Simulation summary

Calculations on the second transition state in the aqueous oxidation of the Si-C bond of Si(OSiH3)(OH)2-CH3 (a cluster model of a low-k organosilicate) by H2SO5 (3 further explicit waters, etchant at 1 mol/L, its parts already together, multistep oxidation; at this point: C-O forms, Si-C breaks, O-O breaks and 2 H transfers) with B3LYP-D4/C-PCM yield a Si-C distance (bond to the leaving group) of 1.998 Å and a magnitude of the imaginary frequency of 561 cm-1.

With ωB97X-D3(BJ), we obtain for the transition state of the gas-phase ligand exchange AlH(CH3)2 + Si(CH3)3(N(CH3)2) → AlH(N(CH3)2)(CH3) + Si(CH3)4 (S = 0 pathway) a Si-C distance (forming bond) of 2.26 Å and a Si-C Mayer bond order (forming bond) of 0.53.

With B3LYP-D4/C-PCM, we obtain for the second transition state in the aqueous oxidation of the Si-C bond of Si(OH)2F-CH2SiH3 (a cluster model of SiC or SiCO) by HO2⁻ (3 further explicit waters, etchant at 1 mol/L, multistep oxidation; at this point: C-O forms, Si-C breaks, O-O breaks and H transfer) a Si-C distance (bond to the leaving group) of 2.132 Å and a magnitude of the imaginary frequency of 529 cm-1.